DFT results

| compound | space group | case | method | workfunction [eV] |
|---|---|---|---|---|
| BaCu2Ga5 (010) surface | Immm | 14.2 Å thick layer | GGA-PBEsol | 3.95 |
| Ir4Rh5Ni (110) surface | P4/mmm | 3.8 Å thick layer | r²SCAN | 5.31 |
| Sc4IrCu2Zn | R-3m | (10-10) surface, 4.0 Å film | r²SCAN+D3(BJ)-ATM | 3.17 |
| Mg5IrPd4 (110) surface | P4/mmm | 9.0 Å thick layer | r²SCAN | 4.17 |
| La2PdGa | P4/mmm | (110) surface, 5.1 Å film | HSE | 2.59 |
| Ti2V4W3 (10-10) surface | P-3m1 | 11.3 Å thick layer | r²SCAN+D3(BJ) | 3.78 |
| L21 ScPd2Al (110) surface | - | 4.5 Å thick layer | HSE | 3.57 |
| RuIr2Co2 (10-10) surface | P-3m1 | 9.2 Å thick layer | LDA | 4.82 |
| Rh3GeBi2 (100) surface | Cmc2_1 | 11.6 Å thick layer | r²SCAN+SOC | 4.31 |
| VRh3 (0001) surface | P6_3/mmc | 12.8 Å thick layer | OFR2 | 5.01 |
| K2NbCl2Br4 (001) surface | C2/m | 11.8 Å thick layer | GGA-PBEsol | 4.19 |
| Nb2Ru | - | (001) thin film, ~10 Å thick, outermost Nb replaced by Ta | MS0 | 4.17 |
| Zr3Ta2C5 (100) surface | C2/m | 9.3 Å thick layer | HSE | 4.62 |
| Cu3Al4 (11-20) surface | R-3m | 4.2 Å thick layer | optB88-vdW | 4.28 |
| MgScPd4Ga2 | R-3m | (10-10) surface, 3.8 Å film | HSE | 3.66 |
| Zr2ZnIn (100) surface | I4/mmm | 4.3 Å thick layer | r²SCAN | 3.70 |